DFT results

Calculations on beryllium replacing boron neighboring beryllium replacing boron in c-BN (charge -1, spin 1/2, about C2v symmetry, nucleus: Be with 4 N at 1.63 to 1.69 Å, part of the defect, 1.69 Å from the atom with the most spin, mean of 2 alike) with r²SCAN on HSE06 geometries yield an A_iso(⁹Be) of 3.29 MHz, an axial hyperfine constant (A∥ − a_iso)/2 of the ⁹Be nucleus of -1.20 MHz, a ⁹Be quadrupole coupling constant of 0.64 MHz and an integrated spin magnetization in the atom's Voronoi volume of 0.020 electrons.